We ran rev-vdW-DF2 on the band of the N-H stretch of weakly hydrogen-bonded NH bonded to two Si (2 modes per cell) at the reacting site before the step Mo(CO)6 → Mo(CO)5* + CO on β-Si3N4(0001) surface terminated with 6.0 NH2 and 6.0 NH per nm² (cell covering 1.5 square nanometres) (remark: such values missed their lab check in r2SCAN+rVV10) and found that its intensity-weighted average harmonic wavenumber is 3260 cm⁻¹.
When the band of the antisymmetric As-Cl stretch of Cl bonded to As (one mode per cell) at the reacting site after the step AsCl3(g) → AsCl2* + Cl* (at the two atoms of one dimer (bare Si and bare Si)) on otherwise Cl-terminated Si(001)-2×1 (cell covering 2.4 square nanometres) is calculated with r2SCAN+rVV10 (remark: the product may have lower forms), the harmonic vibrational wavenumber ν̃ is 380 cm⁻¹.
We ran r2SCAN+rVV10 on the band of the O-H stretch of OH bonded to Hf (the lower in wavenumber of 2 such; one mode per cell) at the reacting site after the step Hf-O-H* + SiCl4 → Hf-O-SiCl3* + HCl (earlier: HfCl4 binds at O-H and loses Cl as HCl, then H2O replaces the grafted group's Cl with OH, releasing HCl (three times)) on α-cristobalite SiO2(101) with 4.9 single silanols per nm² (1.6 nm² cell) (remark: such values missed their lab check in r2SCAN+rVV10; the product may have lower forms) and found that its harmonic vibrational wavenumber ν̃ is 3812 cm⁻¹, its Morse-estimated fundamental ν_01 is 3628 cm⁻¹ and its harmonic frequency with H replaced by D is 2774 cm⁻¹.
We ran GGA-PBEsol on the band of the antisymmetric deformation of CH3 bonded to Si (6 modes per cell) at the reacting site after the step SiMe3(NMe2) → SiMe3* + NMe2* on clean monoclinic HfO2(-111) surface (cell covering 1.3 square nanometres) (remark: such values missed their lab check in r2SCAN+rVV10; the product may have lower forms) and found that its intensity-weighted average harmonic wavenumber is 1374 cm⁻¹.
We ran ωB97X-D3(BJ) on gaseous ReF2⁺ (quintet, cation of: rhenium difluoride) and found that its harmonic frequency ω_1 (of 3 modes, lowest first) is 153 cm⁻¹, its harmonic frequency ω_2 (of 3 modes, lowest first) is 781 cm⁻¹ and its harmonic frequency ω_3 (of 3 modes, lowest first) is 787 cm⁻¹.
We ran r²SCAN on the complex formed by Hf replacing Al and C replacing Al in alpha-Al2O3 (space group R-3c) (charge +2, C3 symmetry, local vibrational mode: the 2nd highest of 2, mostly of atoms other than the defect's C) (remark: its lab check passed, but had no case like this) and found that its ω_harm is 1048 cm⁻¹.
We ran ωB97X-D3(BJ) on gaseous PFBr⁺ (singlet, cation of: bromofluorophosphorus) and found that its harmonic frequency ω_1 (of 3 modes, lowest first) is 282 cm⁻¹, its harmonic frequency ω_2 (of 3 modes, lowest first) is 555 cm⁻¹ and its harmonic frequency ω_3 (of 3 modes, lowest first) is 991 cm⁻¹.